As2CoLi2V (space group P-4m2); GGA-PBE; largest site-resolved magnetic moment 1.02 μ_B; saturation magnetization 0.00 T; absolute spin polarisation at the Fermi level 0.0 %; energy of the lowest non-ferromagnetic order relative to the ferromagnetic state -32 meV per magnetic atom
Be3CoRu2 (space group P63/mmc); r²SCAN; largest site-resolved magnetic moment 0.50 μ_B; saturation magnetization 0.05 T; absolute spin polarisation at the Fermi level 1 %; energy of the lowest non-ferromagnetic order relative to the ferromagnetic state 5 meV per magnetic atom